Task: estimate the r²SCAN-D4/SMD//B3LYP-D4 with no outer waters result for the aqueous conversion of [Ge(C3H2O4)2(OH)(H2O)]⁻ (octahedral, singlet, ligand bound by 4 carboxyl O) to [Ge(C3H2O4)(C3H3O4)(OH)2]⁻ (trigonal bipyramidal, singlet, ligand bound by 3 carboxyl O, protonated at carboxyl O) (balanced by liquid water; ligand, in any protonation state: malonate) (remark: not checked against measurements).
Answer: change in standard Gibbs free energy at 25 °C 3.5 kJ mol⁻¹

Task: estimate the LC-ωPBE-D3(BJ)/SMD//B3LYP-D4 with no outer waters result for the aqueous conversion of [Au(C2H4NO2)(OH)(H2O)]⁺ (square planar, singlet, ligand bound by 1 amine N and 1 carboxyl O) to [Au(C2H5NO2)(OH)2(H2O)]⁺ (square planar, singlet, ligand bound by 1 amine N, protonated at carboxyl O) (balanced by liquid water; ligand, in any protonation state: glycinate) (remark: not checked against measurements).
Answer: change in standard Gibbs free energy at 25 °C 29.7 kJ mol⁻¹

Task: estimate the LC-ωPBE-D3(BJ)/SMD//B3LYP-D4 with no outer waters result for the aqueous conversion of [FeCl2(OH)(H2O)2]⁻ (trigonal bipyramidal, quintet) to [FeCl2(OH)(H2O)]⁻ (tetrahedral, quintet) (equation balanced using liquid H2O) (remark: not checked against measurements).
Answer: change in standard Gibbs free energy at 25 °C -7.7 kJ mol⁻¹

Task: estimate the ωB97M-V/SMD//B3LYP-D4 with 12 explicit outer waters and a learned potential's vibrations result for the aqueous conversion of [Sc(NH2O)(H2O)5]²⁺ (pentagonal bipyramidal, singlet, ligand bound by 1 O on N and 1 amine N) to [Sc(NH2O)(H2O)6]²⁺ (dodecahedral, singlet, ligand bound by 1 O on N and 1 amine N) (balanced by liquid water; ligand, in any protonation state: hydroxylamine) (remark: not checked against measurements; unsure by about 10 kJ/mol).
Answer: change in standard Gibbs free energy at 25 °C 7.0 kJ mol⁻¹

Q: What does LC-ωPBE-D3(BJ)/SMD//B3LYP-D4 with no outer waters give for the aqueous conversion of [Bi(C2O4)2(H2O)3]⁻ (distorted pentagonal bipyramidal, singlet, ligand bound by 4 carboxyl O) to [Bi(C2O4)2(H2O)]⁻ (square pyramidal, singlet, ligand bound by 4 carboxyl O) (balanced by liquid water; ligand, in any protonation state: oxalate) (remark: not checked against measurements)?
A: The change in standard Gibbs free energy at 25 °C is -17.7 kJ mol⁻¹.

Task: estimate the PBE0-D3(BJ)/SMD//B3LYP-D4 with no outer waters result for the aqueous conversion of [Co(SO4)2(H2O)4]⁻ (octahedral, singlet, ligand bound by 2 sulfuryl O) to [Co(SO4)2(H2O)4]⁻ (octahedral, quintet, ligand bound by 2 sulfuryl O) (ligand, in any protonation state: sulfate) (remark: not checked against measurements).
Answer: change in standard Gibbs free energy at 25 °C -1.1 kJ mol⁻¹

Task: estimate the LC-ωPBE-D3(BJ)/SMD//B3LYP-D4 with no outer waters result for the aqueous conversion of [Cd(C2O4)(OH)(H2O)2]⁻ (distorted trigonal bipyramidal, singlet, ligand bound by 2 carboxyl O) to [Cd(C2O4)(OH)(H2O)3]⁻ (trigonal bipyramidal, singlet, ligand bound by 1 carboxyl O) (balanced by liquid water; ligand, in any protonation state: oxalate) (remark: not checked against measurements).
Answer: change in standard Gibbs free energy at 25 °C 33.8 kJ mol⁻¹

Task: estimate the PBE0-D3(BJ)/SMD//B3LYP-D4 with no outer waters result for the aqueous conversion of [Ga(C5H7NO4)(H2O)3]⁺ (octahedral, singlet, ligand bound by 1 amine N and 2 carboxyl O) to [Ga(C5H8NO4)(OH)(H2O)2]⁺ (octahedral, singlet, ligand bound by 1 amine N and 2 carboxyl O, protonated at carboxyl O) (balanced by liquid water; ligand, in any protonation state: L-glutamate) (remark: not checked against measurements).
Answer: change in standard Gibbs free energy at 25 °C 5.9 kJ mol⁻¹